DFT results

Within DFT (PBEsol), a two-dimensional crystal of WVSe4 (+2% in-plane biaxial strain) is found to have a net magnetization of 0.00 μB/atom.
Within PBE+U, K2In2Cr2O7 (P-3m1) is found to have a net magnetization of 0.00 μB/atom.